r²SCAN+rVV10 gives the (101) surface of Ni2B [I4/mcm] (no spin) a surface energy of 2.87 J/m².
r2SCAN meta-GGA gives Mg<sub>2</sub>Ti<sub>2</sub>C [No. 164] a volume of 16.7 Å³ per atom.
r²SCAN+rVV10 gives the (001) surface of RbAcRh4As4 [P4/mmm] a work function of 1.36 eV.
r²SCAN+rVV10 predicts that SrBiSbO<sub>6</sub> [No. 149] has a formation energy of -1.84 eV per atom.